KMnP (potassium manganese phosphide) (space group No. 129) | HSE06 | theoretical VBM–CBM gap: 2.05 eV
K2Hf(BO3)2 (space group P-3m1) | r²SCAN | formation energy per atom: -2.83 eV per atom
ZnBe3I4Br4 (space group No. 5) | G0W0 with spin-orbit coupling | theoretical VBM–CBM gap: 5.62 eV
YB2C2 (space group No. 127) | r²SCAN | magnetization M: 0.00 μB per atom
SnTe (tin telluride) (space group No. 160) | rev-vdW-DF2 | density: 6.31 g/cm³ | formation energy with respect to competing phases: -63 meV per atom; vs experiment: SnTe (cubic, Fm-3m): density 6.445 g/cm³ (298 K)
CoGeF6 (space group No. 148) | r²SCAN+U | atomic volume: 11.9 Å³ per atom
2H-CdI2 | r²SCAN+D4 | effective mass of electrons: 0.57 m_e
NdRe6Si2 (neodymium rhenium silicide) (space group No. 139) | PBEsol, at 300 K with vibrations | vibrationally corrected PBEsol equilibrium volume at 300 K: 16.18 Å³ per atom